Relaxed structures from a DFT study of these cases:
- the reaction Hf(SCH3)3* + F* + CH3SH(g) → Hf(SCH3)4* + HF(g) at a top Hf atom (originally bonded to 6 F; already out on the surface, 6.3 Å from its lattice site) on fluorinated monoclinic HfO2(-111), with 18.3 F per nm²
- the reaction Hf(SCH3)4* → Hf vacancy + Hf(SCH3)4(g) at a top Hf atom (originally bonded to 6 F; already out on the surface, 6.3 Å from its lattice site) on fluorinated monoclinic HfO2(-111), with 18.3 F per nm²
- the reaction Hf* + 4 F* → Hf vacancy + HfF4(g) at a top Hf atom (originally bonded to 6 F; already out on the surface, 6.3 Å from its lattice site) on fluorinated monoclinic HfO2(-111), with 18.3 F per nm²
- the reaction Hf* + 4 F* + 4 CH3SH(g) → Hf vacancy + Hf(SCH3)4(g) + 4 HF(g) at a top Hf atom (originally bonded to 6 F; already out on the surface, 6.3 Å from its lattice site) on fluorinated monoclinic HfO2(-111), with 18.3 F per nm²
- a top Hf atom (originally bonded to 6 F; already out on the surface, 6.3 Å from its lattice site) carrying 3 SCH3 (the surface has 3 F fewer) on fluorinated monoclinic HfO2(-111), with 18.3 F per nm²
- a top Hf atom (originally bonded to 6 F; already out on the surface, 6.3 Å from its lattice site) carrying 4 SCH3 (the surface has 4 F fewer) on fluorinated monoclinic HfO2(-111), with 18.3 F per nm²

They can include metastable forms and reference structures, such as a clean host or a free molecule. Learned potentials proposed many of the starting structures, and made any amorphous part.

A slab (C4F44H12Hf36O48S4), relaxed in r2SCAN+rVV10 with the first 48 atoms held:
148
Lattice="11.8704 0 0 -4.9449 11.0328 0 0 0 30" pbc="T T F"
F 9.338 1.95 6.002
F 3.736 5.632 6
F -1.868 9.308 6
F 6.496 1.331 6.55
F 0.893 5.012 6.549
F 7.156 8.689 6.55
F 2.478 2.904 6.79
F 8.741 6.584 6.793
F 3.136 10.257 6.793
F -0.059 2.375 6.91
F 6.208 6.051 6.912
F 0.603 9.726 6.913
F 7.902 3.656 7.112
F 2.297 7.333 7.113
F -3.308 11.009 7.113
F 10.588 0.273 7.436
F 4.982 3.952 7.436
F -0.624 7.63 7.437
O 4.238 0.622 7.831
Hf 9.644 2.478 7.787
O -1.368 4.301 7.831
Hf 4.039 6.155 7.787
O 4.898 7.978 7.832
Hf -1.566 9.832 7.787
Hf 6.326 0.195 8.047
Hf 0.721 3.875 8.045
Hf 6.986 7.552 8.046
Hf 3.796 2.488 8.232
Hf -1.809 6.166 8.234
Hf 4.457 9.844 8.233
F 8.348 0.873 8.5
F 2.743 4.551 8.499
F -2.862 8.229 8.502
Hf 0.484 0.349 8.714
Hf 6.749 4.027 8.713
Hf 1.143 7.705 8.713
F 1.806 2.053 8.871
O 5.873 2.157 8.941
F 8.072 5.729 8.873
O 0.267 5.835 8.941
F 2.467 9.407 8.875
O 6.533 9.512 8.942
O -0.677 2.062 9.205
O 5.588 5.74 9.205
O -0.017 9.419 9.206
O 8.494 3.226 9.455
O 2.889 6.904 9.455
O -2.716 10.583 9.456
O 3.785 2.912 10.187
O -1.791 6.541 10.17
O 4.475 10.279 10.161
O 6.568 0.204 10.468
O 0.973 3.842 10.511
O 7.278 7.566 10.466
O 0.225 0.246 10.795
O 6.474 3.941 10.814
O 0.873 7.614 10.821
Hf 5.444 1.998 11.116
Hf -0.077 5.621 11.098
Hf 6.163 9.328 11.099
O 4.875 7.782 11.223
O 4.184 0.429 11.311
Hf -0.328 2.244 11.315
Hf 5.976 6.001 11.275
Hf 0.372 9.676 11.329
O 9.56 1.692 11.5
Hf 8.508 3.497 11.512
O -1.365 4.044 11.471
O 4.037 5.364 11.507
Hf 2.929 7.147 11.498
Hf -2.688 10.826 11.518
O -1.571 9.051 11.554
Hf 8.321 0.105 11.665
Hf -2.845 7.472 11.688
Hf 2.762 3.807 11.779
O 8.049 5.555 11.964
O 2.437 9.23 11.991
O 1.744 1.884 12.051
O 7.172 1.906 12.308
O 1.672 5.581 12.306
O -3.968 9.27 12.34
O -1.146 6.53 12.59
O 5.122 10.237 12.618
O 4.463 2.909 12.719
O 6.007 6.275 13.314
O -0.43 1.553 13.368
O 0.503 10.074 13.371
O 3.33 7.42 13.525
O 8.477 3.665 13.622
O -2.397 10.976 13.667
O 8.049 0.085 13.848
O -3.167 7.26 13.812
O 2.279 3.596 13.942
F 0.844 7.497 13.896
Hf 1.414 1.671 14.127
Hf 7.697 5.481 14.086
Hf 2.248 9.13 14.104
F 0.028 4.968 14.249
Hf 10.202 0.097 14.428
Hf 7.591 2.033 14.454
F 6.373 8.613 14.492
F 5.527 1.399 14.614
F 6.304 3.788 14.617
Hf -1.135 6.754 14.558
Hf 1.922 5.71 14.738
Hf -3.41 9.144 14.676
Hf 4.25 3.374 14.764
O 3.983 5.329 14.821
O -1.362 8.716 14.842
F -4.592 10.846 14.888
Hf 4.89 7.159 14.982
F 4.133 9.275 15.062
Hf -0.655 10.641 15.103
O 9.437 1.774 15.162
F 3.192 1.655 15.335
F 9.39 5.481 15.392
F 6.628 6.064 15.697
F 2.605 7.43 15.739
F 1.157 9.648 15.72
F 0.229 6.55 16.027
F -2.523 10.435 16.088
F 8.159 8.196 16.298
S 0.381 2.435 16.39
F 2.055 4.757 16.385
F 5.381 10.864 16.463
F 4.702 3.284 16.619
F 4.944 7.489 16.849
F 4.667 0.189 16.884
S 7.44 1.644 17.016
Hf 9.917 1.833 17.314
H 2.432 2.754 17.606
H 1.897 1.047 17.692
C 1.584 2.087 17.731
H 0.012 4.696 18.114
H 5.449 1.687 18.328
S 9.553 4.01 18.275
C 6.433 2.123 18.448
H 6.387 3.206 18.493
H 5.136 9.525 18.647
H 6.84 10.008 18.583
H 1.078 2.291 18.67
C -0.747 4.711 18.895
H -0.943 5.74 19.188
C 5.922 10.069 19.163
H 6.953 1.719 19.313
S 10.383 0.784 19.42
H -0.411 4.146 19.762
H 6.084 9.636 20.147

A slab (C4F44H12Hf36O48S4), relaxed in r2SCAN+rVV10 with the first 48 atoms held:
148
Lattice="11.8704 0 0 -4.9449 11.0328 0 0 0 30" pbc="T T F"
F 9.338 1.95 6.002
F 3.736 5.632 6
F -1.868 9.308 6
F 6.496 1.331 6.55
F 0.893 5.012 6.549
F 7.156 8.689 6.55
F 2.478 2.904 6.79
F 8.741 6.584 6.793
F 3.136 10.257 6.793
F -0.059 2.375 6.91
F 6.208 6.051 6.912
F 0.603 9.726 6.913
F 7.902 3.656 7.112
F 2.297 7.333 7.113
F -3.308 11.009 7.113
F 10.588 0.273 7.436
F 4.982 3.952 7.436
F -0.624 7.63 7.437
O 4.238 0.622 7.831
Hf 9.644 2.478 7.787
O -1.368 4.301 7.831
Hf 4.039 6.155 7.787
O 4.898 7.978 7.832
Hf -1.566 9.832 7.787
Hf 6.326 0.195 8.047
Hf 0.721 3.875 8.045
Hf 6.986 7.552 8.046
Hf 3.796 2.488 8.232
Hf -1.809 6.166 8.234
Hf 4.457 9.844 8.233
F 8.348 0.873 8.5
F 2.743 4.551 8.499
F -2.862 8.229 8.502
Hf 0.484 0.349 8.714
Hf 6.749 4.027 8.713
Hf 1.143 7.705 8.713
F 1.806 2.053 8.871
O 5.873 2.157 8.941
F 8.072 5.729 8.873
O 0.267 5.835 8.941
F 2.467 9.407 8.875
O 6.533 9.512 8.942
O -0.677 2.062 9.205
O 5.588 5.74 9.205
O -0.017 9.419 9.206
O 8.494 3.226 9.455
O 2.889 6.904 9.455
O -2.716 10.583 9.456
O 3.785 2.913 10.185
O -1.79 6.541 10.172
O 4.476 10.282 10.162
O 6.569 0.206 10.466
O 0.973 3.843 10.514
O 7.279 7.568 10.466
O 0.223 0.245 10.796
O 6.473 3.941 10.814
O 0.874 7.613 10.821
Hf 5.442 1.997 11.114
Hf -0.075 5.623 11.101
Hf 6.163 9.329 11.103
O 4.875 7.784 11.213
O 4.184 0.426 11.306
Hf -0.327 2.244 11.316
Hf 5.975 6.003 11.273
Hf 0.373 9.676 11.328
O 9.56 1.694 11.503
Hf 8.509 3.5 11.51
O -1.364 4.045 11.468
O 4.037 5.364 11.509
Hf 2.93 7.148 11.499
Hf -2.688 10.823 11.516
O -1.569 9.049 11.553
Hf 8.323 0.106 11.662
Hf -2.843 7.471 11.689
Hf 2.76 3.806 11.778
O 1.743 1.877 12.045
O 8.048 5.556 11.96
O 2.436 9.235 11.987
O 7.171 1.908 12.306
O 1.674 5.582 12.311
O -3.966 9.268 12.342
O -1.144 6.528 12.597
O 5.124 10.241 12.625
O 4.455 2.898 12.717
O 6.008 6.288 13.311
O -0.433 1.565 13.375
O 0.506 10.074 13.372
O 3.349 7.444 13.517
O 8.479 3.669 13.619
O -2.388 10.97 13.665
O 8.05 0.093 13.847
O -3.163 7.256 13.81
O 2.273 3.588 13.936
F 0.853 7.497 13.897
Hf 1.42 1.659 14.125
Hf 7.694 5.482 14.081
Hf 2.256 9.133 14.1
F 0.02 4.957 14.249
Hf 10.196 0.118 14.433
Hf 7.578 2.041 14.441
F 6.378 8.596 14.505
F 5.531 1.396 14.627
F 6.282 3.794 14.558
Hf -1.133 6.744 14.567
Hf 1.914 5.697 14.748
Hf -3.41 9.133 14.681
Hf 4.241 3.375 14.759
O 3.978 5.33 14.799
O -1.357 8.707 14.846
F -4.599 10.828 14.861
Hf 4.886 7.158 14.98
F 4.137 9.292 15.078
Hf -0.656 10.632 15.098
O 9.419 1.792 15.175
F 3.197 1.651 15.338
F 9.376 5.481 15.401
F 6.618 6.039 15.699
F 2.624 7.419 15.734
F 1.176 9.658 15.721
F 0.253 6.543 16.017
F -2.53 10.431 16.083
F 8.179 8.165 16.296
S 0.402 2.402 16.376
F 2.076 4.723 16.375
F 5.399 10.904 16.475
F 4.713 3.303 16.611
F 4.667 0.169 16.883
F 4.952 7.485 16.85
S 7.448 1.866 17.02
Hf 9.926 1.867 17.315
H 2.442 2.698 17.611
H 1.816 1.028 17.796
C 1.558 2.083 17.758
S -1.597 4.083 18.219
H 5.435 1.556 18.257
C 6.356 2.092 18.45
H 3.456 10.116 18.511
H 6.166 3.151 18.587
H 5.126 9.521 18.587
H 1.044 2.392 18.665
H 8.041 4.852 18.74
C 4.365 10.095 19.111
H 6.9 1.672 19.294
C 8.862 4.439 19.326
S 9.913 0.76 19.443
H 8.538 3.546 19.856
H 9.194 5.183 20.047
H 4.152 9.633 20.072

A slab (C4F44H12Hf36O48S4), relaxed in r2SCAN+rVV10 with the first 48 atoms held:
148
Lattice="11.8704 0 0 -4.9449 11.0328 0 0 0 30" pbc="T T F"
F 9.338 1.95 6.002
F 3.736 5.632 6
F -1.868 9.308 6
F 6.496 1.331 6.55
F 0.893 5.012 6.549
F 7.156 8.689 6.55
F 2.478 2.904 6.79
F 8.741 6.584 6.793
F 3.136 10.257 6.793
F -0.059 2.375 6.91
F 6.208 6.051 6.912
F 0.603 9.726 6.913
F 7.902 3.656 7.112
F 2.297 7.333 7.113
F -3.308 11.009 7.113
F 10.588 0.273 7.436
F 4.982 3.952 7.436
F -0.624 7.63 7.437
O 4.238 0.622 7.831
Hf 9.644 2.478 7.787
O -1.368 4.301 7.831
Hf 4.039 6.155 7.787
O 4.898 7.978 7.832
Hf -1.566 9.832 7.787
Hf 6.326 0.195 8.047
Hf 0.721 3.875 8.045
Hf 6.986 7.552 8.046
Hf 3.796 2.488 8.232
Hf -1.809 6.166 8.234
Hf 4.457 9.844 8.233
F 8.348 0.873 8.5
F 2.743 4.551 8.499
F -2.862 8.229 8.502
Hf 0.484 0.349 8.714
Hf 6.749 4.027 8.713
Hf 1.143 7.705 8.713
F 1.806 2.053 8.871
O 5.873 2.157 8.941
F 8.072 5.729 8.873
O 0.267 5.835 8.941
F 2.467 9.407 8.875
O 6.533 9.512 8.942
O -0.677 2.062 9.205
O 5.588 5.74 9.205
O -0.017 9.419 9.206
O 8.494 3.226 9.455
O 2.889 6.904 9.455
O -2.716 10.583 9.456
O 3.786 2.912 10.187
O -1.791 6.541 10.171
O 4.475 10.279 10.161
O 6.568 0.204 10.468
O 0.972 3.842 10.51
O 7.278 7.566 10.466
O 0.225 0.247 10.795
O 6.474 3.941 10.814
O 0.873 7.614 10.821
Hf 5.445 1.998 11.116
Hf -0.077 5.621 11.098
Hf 6.163 9.328 11.099
O 4.875 7.782 11.222
O 4.184 0.429 11.31
Hf -0.328 2.244 11.314
Hf 5.976 6.001 11.275
Hf 0.372 9.676 11.329
O 9.56 1.692 11.499
Hf 8.508 3.497 11.512
O -1.365 4.044 11.471
O 4.038 5.364 11.508
Hf 2.929 7.147 11.498
Hf -2.688 10.826 11.518
O -1.571 9.051 11.553
Hf 8.321 0.105 11.665
Hf -2.845 7.471 11.689
Hf 2.762 3.807 11.779
O 8.049 5.555 11.964
O 2.437 9.23 11.991
O 1.745 1.885 12.051
O 7.173 1.907 12.309
O 1.672 5.581 12.305
O -3.968 9.27 12.34
O -1.147 6.53 12.591
O 5.122 10.236 12.617
O 4.465 2.909 12.718
O 6.008 6.278 13.315
O -0.429 1.55 13.367
O 0.503 10.075 13.371
O 3.328 7.418 13.526
O 8.478 3.665 13.623
O -2.398 10.976 13.667
O 8.048 0.084 13.847
O -3.167 7.261 13.812
O 2.281 3.596 13.941
F 0.844 7.497 13.896
Hf 1.413 1.671 14.126
Hf 7.699 5.481 14.086
Hf 2.247 9.13 14.104
F 0.03 4.969 14.248
Hf 10.204 0.092 14.428
Hf 7.594 2.032 14.454
F 6.371 8.62 14.491
F 5.529 1.4 14.613
F 6.305 3.789 14.617
Hf -1.134 6.755 14.558
Hf 1.925 5.711 14.737
Hf -3.408 9.147 14.674
Hf 4.251 3.374 14.763
O 3.986 5.329 14.819
O -1.362 8.716 14.841
F -4.59 10.85 14.895
Hf 4.891 7.159 14.982
F 4.131 9.275 15.061
Hf -0.654 10.642 15.105
O 9.44 1.771 15.16
F 3.194 1.654 15.332
F 9.391 5.481 15.393
F 6.629 6.066 15.697
F 2.607 7.43 15.74
F 1.157 9.648 15.72
F 0.23 6.551 16.027
F -2.519 10.436 16.089
F 8.156 8.201 16.298
S 0.382 2.442 16.39
F 2.059 4.759 16.384
F 5.38 10.862 16.465
F 4.701 3.282 16.618
F 4.946 7.491 16.849
F 4.671 0.192 16.884
S 7.443 1.647 17.016
Hf 9.922 1.831 17.313
H 2.453 2.732 17.581
H 1.874 1.042 17.706
C 1.588 2.09 17.726
H -0.005 4.734 18.134
H 5.454 1.684 18.33
S 9.552 4.004 18.284
C 6.435 2.128 18.446
H 6.381 3.211 18.485
H 6.9 10.055 18.526
H 1.097 2.327 18.665
H 5.22 9.511 18.673
C -0.748 4.679 18.928
C 6.008 10.089 19.148
H 6.959 1.733 19.313
H -0.952 5.679 19.303
S 10.417 0.786 19.415
H -0.386 4.055 19.744
H 6.232 9.671 20.127

A slab (C4F44H12Hf36O48S4), relaxed in r2SCAN+rVV10 with the first 48 atoms held:
148
Lattice="11.8704 0 0 -4.9449 11.0328 0 0 0 30" pbc="T T F"
F 9.338 1.95 6.002
F 3.736 5.632 6
F -1.868 9.308 6
F 6.496 1.331 6.55
F 0.893 5.012 6.549
F 7.156 8.689 6.55
F 2.478 2.904 6.79
F 8.741 6.584 6.793
F 3.136 10.257 6.793
F -0.059 2.375 6.91
F 6.208 6.051 6.912
F 0.603 9.726 6.913
F 7.902 3.656 7.112
F 2.297 7.333 7.113
F -3.308 11.009 7.113
F 10.588 0.273 7.436
F 4.982 3.952 7.436
F -0.624 7.63 7.437
O 4.238 0.622 7.831
Hf 9.644 2.478 7.787
O -1.368 4.301 7.831
Hf 4.039 6.155 7.787
O 4.898 7.978 7.832
Hf -1.566 9.832 7.787
Hf 6.326 0.195 8.047
Hf 0.721 3.875 8.045
Hf 6.986 7.552 8.046
Hf 3.796 2.488 8.232
Hf -1.809 6.166 8.234
Hf 4.457 9.844 8.233
F 8.348 0.873 8.5
F 2.743 4.551 8.499
F -2.862 8.229 8.502
Hf 0.484 0.349 8.714
Hf 6.749 4.027 8.713
Hf 1.143 7.705 8.713
F 1.806 2.053 8.871
O 5.873 2.157 8.941
F 8.072 5.729 8.873
O 0.267 5.835 8.941
F 2.467 9.407 8.875
O 6.533 9.512 8.942
O -0.677 2.062 9.205
O 5.588 5.74 9.205
O -0.017 9.419 9.206
O 8.494 3.226 9.455
O 2.889 6.904 9.455
O -2.716 10.583 9.456
O 3.796 2.915 10.185
O -1.794 6.542 10.172
O 4.471 10.29 10.166
O 6.575 0.209 10.485
O 0.979 3.843 10.505
O 7.278 7.575 10.468
O 0.227 0.241 10.783
O 6.473 3.942 10.817
O 0.872 7.615 10.821
Hf 5.458 1.995 11.127
Hf -0.079 5.619 11.097
Hf 6.153 9.332 11.1
O 4.866 7.781 11.193
O 4.182 0.427 11.299
Hf -0.332 2.231 11.306
Hf 5.973 6.009 11.271
Hf 0.372 9.683 11.331
O 9.564 1.692 11.488
Hf 8.511 3.496 11.506
O -1.358 4.041 11.466
O 4.044 5.364 11.53
Hf 2.925 7.149 11.497
Hf -2.69 10.831 11.514
O -1.573 9.057 11.563
Hf 8.329 0.114 11.697
Hf -2.85 7.481 11.69
Hf 2.762 3.803 11.767
O 1.754 1.884 12.043
O 8.038 5.562 11.962
O 2.43 9.234 11.995
O 7.196 1.92 12.326
O 1.667 5.578 12.31
O -3.977 9.287 12.349
O -1.156 6.531 12.59
O 5.095 10.2 12.632
O 4.445 2.862 12.719
O -0.391 1.417 13.297
O 6.026 6.362 13.311
O 0.516 10.113 13.378
O 3.334 7.423 13.512
O 8.552 3.693 13.605
O -2.423 10.988 13.676
O -3.174 7.298 13.813
O 8.074 0.091 13.907
O 2.276 3.589 13.914
F 0.847 7.499 13.877
Hf 1.4 1.687 14.096
Hf 7.712 5.491 14.074
Hf 2.245 9.13 14.095
F -0.005 4.952 14.243
F 6.286 3.822 14.425
Hf 7.705 2.097 14.494
Hf 5.278 11.03 14.48
Hf -1.13 6.783 14.55
F 6.361 8.752 14.553
F 5.639 1.431 14.707
Hf 1.9 5.665 14.737
Hf -3.384 9.201 14.661
Hf 4.267 3.356 14.753
O 3.972 5.31 14.824
O -1.342 8.741 14.817
Hf 4.879 7.137 14.95
O 9.598 1.768 15.105
F 4.111 9.208 15.069
Hf -0.606 10.67 15.138
F -4.55 10.951 15.089
F 3.183 1.662 15.344
F 9.382 5.507 15.354
F 0.331 2.445 15.736
F 6.633 6.046 15.684
F 2.613 7.354 15.741
F 1.166 9.612 15.731
F 0.259 6.548 15.999
F -2.428 10.422 16.111
F 1.952 4.571 16.307
F 8.166 8.246 16.291
F 4.787 3.255 16.581
F 4.949 7.416 16.832
F 4.777 0.245 16.886
S 7.937 2.766 16.942
Hf 10.55 2.484 17.037
S 5.042 11.002 17.101
H 6.61 4.648 17.668
H 1.075 0.166 17.765
H 6.649 9.308 17.773
H 2.231 1.502 17.933
S -1.6 4.686 18.046
C 6.988 3.746 18.138
C 5.825 9.835 18.248
H 0.788 5.048 18.318
C 1.44 0.941 18.43
H 6.168 3.135 18.5
H 5.069 9.116 18.547
S 0.119 2.094 18.929
H 7.692 3.996 18.928
C -0.104 5.306 18.881
H -0.205 6.388 18.947
H 6.171 10.415 19.101
H 1.848 0.477 19.326
H -0.05 4.875 19.878

A slab (C4F44H12Hf36O48S4), relaxed in r2SCAN+rVV10 with the first 48 atoms held:
148
Lattice="11.8704 0 0 -4.9449 11.0328 0 0 0 30" pbc="T T F"
F 9.338 1.95 6.002
F 3.736 5.632 6
F -1.868 9.308 6
F 6.496 1.331 6.55
F 0.893 5.012 6.549
F 7.156 8.689 6.55
F 2.478 2.904 6.79
F 8.741 6.584 6.793
F 3.136 10.257 6.793
F -0.059 2.375 6.91
F 6.208 6.051 6.912
F 0.603 9.726 6.913
F 7.902 3.656 7.112
F 2.297 7.333 7.113
F -3.308 11.009 7.113
F 10.588 0.273 7.436
F 4.982 3.952 7.436
F -0.624 7.63 7.437
O 4.238 0.622 7.831
Hf 9.644 2.478 7.787
O -1.368 4.301 7.831
Hf 4.039 6.155 7.787
O 4.898 7.978 7.832
Hf -1.566 9.832 7.787
Hf 6.326 0.195 8.047
Hf 0.721 3.875 8.045
Hf 6.986 7.552 8.046
Hf 3.796 2.488 8.232
Hf -1.809 6.166 8.234
Hf 4.457 9.844 8.233
F 8.348 0.873 8.5
F 2.743 4.551 8.499
F -2.862 8.229 8.502
Hf 0.484 0.349 8.714
Hf 6.749 4.027 8.713
Hf 1.143 7.705 8.713
F 1.806 2.053 8.871
O 5.873 2.157 8.941
F 8.072 5.729 8.873
O 0.267 5.835 8.941
F 2.467 9.407 8.875
O 6.533 9.512 8.942
O -0.677 2.062 9.205
O 5.588 5.74 9.205
O -0.017 9.419 9.206
O 8.494 3.226 9.455
O 2.889 6.904 9.455
O -2.716 10.583 9.456
O 3.798 2.905 10.183
O -1.792 6.587 10.17
O 4.467 10.291 10.171
O 6.611 0.183 10.496
O 1.006 3.873 10.518
O 7.254 7.554 10.483
O 0.212 0.269 10.804
O 6.48 3.937 10.812
O 0.884 7.625 10.822
Hf 5.495 1.976 11.092
Hf -0.121 5.665 11.124
Hf 6.15 9.331 11.101
O 4.209 0.422 11.25
O 4.855 7.777 11.247
Hf -0.278 2.307 11.253
O -1.383 4.074 11.281
Hf 5.976 5.994 11.285
Hf 0.376 9.679 11.324
Hf 8.537 3.496 11.517
O 4.013 5.365 11.541
Hf 2.925 7.158 11.498
Hf -2.675 10.833 11.489
O 9.664 1.689 11.626
O -1.558 9.04 11.559
Hf -2.846 7.467 11.734
Hf 8.374 0.098 11.752
Hf 2.763 3.785 11.777
O 1.76 1.843 12.043
O 8.023 5.542 11.983
O 2.426 9.21 12.078
O 7.23 1.894 12.304
O 1.632 5.6 12.347
O -3.971 9.274 12.296
O -1.202 6.483 12.645
O 5.086 10.17 12.639
O 4.509 2.882 12.672
O 5.978 6.273 13.33
F -0.154 2.633 13.358
O 0.467 10.087 13.392
O -2.285 10.968 13.548
O 8.7 3.673 13.591
O 3.249 7.324 13.609
O 2.397 3.692 13.921
O -3.241 7.343 13.857
O 8.05 0.024 13.978
F 0.701 7.531 13.957
Hf 7.693 5.406 14.093
O 0.182 0.116 14.247
Hf 1.492 1.625 14.165
Hf 2.132 9.103 14.175
Hf 7.722 2.118 14.47
F 6.215 8.737 14.463
Hf -3.545 9.363 14.537
Hf 4.531 3.433 14.641
O 6.468 3.802 14.623
F 0.027 5.181 14.556
Hf 2.008 5.7 14.557
Hf 5.185 10.749 14.643
Hf -1.269 6.881 14.694
F 5.726 1.365 14.753
F 9.786 1.684 14.789
O -1.515 8.884 14.892
F 3.441 1.682 14.977
O 4.011 5.321 14.994
Hf 4.932 7.104 15.012
Hf -0.702 10.694 15.04
F 3.967 9.098 15.252
F 9.295 5.493 15.449
F 6.707 6.242 15.705
F 2.25 7.407 15.752
F 1.093 9.832 15.792
F -2.784 10.877 15.842
F 1.26 2.274 16.049
F 7.956 8.604 16.243
F 7.793 2.048 16.38
F -0.415 6.971 16.411
F 5.569 10.603 16.508
F 4.396 3.154 16.645
F 4.766 7.261 16.898
S 1.669 4.763 17.072
S 4.108 0.27 17.585
H 10.786 1.436 17.85
H 6.192 1.495 17.851
Hf 2.649 2.498 17.853
H -0.543 3.124 18.082
H 3.053 6.478 18.109
H 1.318 6.893 18.064
H 1.436 10.783 18.124
C 2.043 6.104 18.246
C 5.743 0.614 18.3
H 4.949 5.075 18.468
C -0.667 2.152 18.554
H 5.97 3.647 18.75
S 0.931 1.485 19.158
C 5.235 4.316 19.193
H 1.919 5.689 19.243
H 5.605 0.762 19.368
H 10.548 2.243 19.417
S 3.77 3.377 19.767
H 5.665 4.799 20.068

A slab (C4F44H12Hf36O48S4), relaxed in r2SCAN+rVV10 with the first 48 atoms held:
148
Lattice="11.8704 0 0 -4.9449 11.0328 0 0 0 30" pbc="T T F"
F 9.338 1.95 6.002
F 3.736 5.632 6
F -1.868 9.308 6
F 6.496 1.331 6.55
F 0.893 5.012 6.549
F 7.156 8.689 6.55
F 2.478 2.904 6.79
F 8.741 6.584 6.793
F 3.136 10.257 6.793
F -0.059 2.375 6.91
F 6.208 6.051 6.912
F 0.603 9.726 6.913
F 7.902 3.656 7.112
F 2.297 7.333 7.113
F -3.308 11.009 7.113
F 10.588 0.273 7.436
F 4.982 3.952 7.436
F -0.624 7.63 7.437
O 4.238 0.622 7.831
Hf 9.644 2.478 7.787
O -1.368 4.301 7.831
Hf 4.039 6.155 7.787
O 4.898 7.978 7.832
Hf -1.566 9.832 7.787
Hf 6.326 0.195 8.047
Hf 0.721 3.875 8.045
Hf 6.986 7.552 8.046
Hf 3.796 2.488 8.232
Hf -1.809 6.166 8.234
Hf 4.457 9.844 8.233
F 8.348 0.873 8.5
F 2.743 4.551 8.499
F -2.862 8.229 8.502
Hf 0.484 0.349 8.714
Hf 6.749 4.027 8.713
Hf 1.143 7.705 8.713
F 1.806 2.053 8.871
O 5.873 2.157 8.941
F 8.072 5.729 8.873
O 0.267 5.835 8.941
F 2.467 9.407 8.875
O 6.533 9.512 8.942
O -0.677 2.062 9.205
O 5.588 5.74 9.205
O -0.017 9.419 9.206
O 8.494 3.226 9.455
O 2.889 6.904 9.455
O -2.716 10.583 9.456
O 3.798 2.912 10.182
O -1.786 6.593 10.17
O 4.47 10.294 10.168
O 6.611 0.183 10.493
O 1.008 3.878 10.513
O 7.26 7.555 10.485
O 0.211 0.267 10.804
O 6.478 3.937 10.813
O 0.885 7.624 10.823
Hf 5.492 1.974 11.087
Hf -0.116 5.665 11.123
Hf 6.155 9.331 11.099
O 4.206 0.422 11.236
O 4.854 7.777 11.233
Hf -0.279 2.307 11.251
O -1.383 4.075 11.267
Hf 5.979 5.996 11.28
Hf 0.374 9.68 11.329
Hf 8.541 3.496 11.511
Hf 2.928 7.158 11.497
Hf -2.676 10.847 11.5
O 9.664 1.687 11.63
O 4.019 5.363 11.553
O -1.555 9.046 11.574
Hf 8.372 0.095 11.745
Hf -2.838 7.468 11.733
Hf 2.757 3.784 11.775
O 1.738 1.857 12.042
O 8.032 5.538 11.975
O 2.423 9.211 12.078
O 7.227 1.896 12.295
O -3.956 9.277 12.292
O 1.636 5.6 12.352
O 5.075 10.154 12.631
O 4.483 2.854 12.671
O -1.194 6.467 12.651
O 6.011 6.316 13.313
F -0.166 2.665 13.361
O 0.467 10.105 13.396
O 8.715 3.671 13.589
O 3.252 7.329 13.609
O -2.259 11.023 13.567
O 2.396 3.701 13.935
O -3.224 7.343 13.851
F 0.709 7.533 13.946
O 8.045 0.031 13.972
Hf 7.707 5.406 14.082
O 0.197 0.092 14.182
Hf 1.46 1.658 14.194
Hf 2.128 9.121 14.177
Hf 7.71 2.123 14.441
O 6.453 3.805 14.541
F 6.237 8.748 14.459
Hf -3.523 9.362 14.527
Hf 4.514 3.421 14.628
F 0.068 5.191 14.617
Hf 2.041 5.725 14.567
Hf 5.203 10.757 14.625
F 5.678 1.384 14.738
Hf -1.252 6.892 14.693
F 9.777 1.686 14.754
O -1.483 8.888 14.862
O 4.045 5.329 14.95
Hf 4.959 7.118 14.978
F 3.366 1.727 15.116
Hf -0.707 10.72 15.061
F 3.984 9.108 15.222
F 9.31 5.49 15.439
F 6.712 6.214 15.695
F 2.242 7.456 15.744
F 1.09 9.861 15.799
F -2.732 10.794 15.87
F 7.974 8.563 16.218
H -0.965 3.637 16.254
F 7.77 2.097 16.356
F -0.423 6.971 16.426
F 5.557 10.633 16.494
S 0.84 2.063 16.599
F 4.565 3.212 16.65
F 4.807 7.301 16.864
C -0.673 2.961 17.051
H 10.426 2.216 17.234
S 1.904 4.905 17.181
S 4.152 0.356 17.642
H 6.329 1.409 17.948
H -0.462 3.524 17.956
Hf 3.014 2.758 18.097
H 1.432 7.06 18.074
H 1.441 10.673 18.124
H 6.449 3.866 18.244
H 5.511 5.38 18.171
H 3.189 6.728 18.178
C 2.193 6.318 18.303
C 5.82 0.54 18.355
C 5.881 4.592 18.823
H 2.059 5.937 19.312
H 5.71 0.64 19.432
F 1.883 2.334 19.543
H 6.521 5.03 19.586
S 4.494 3.782 19.694
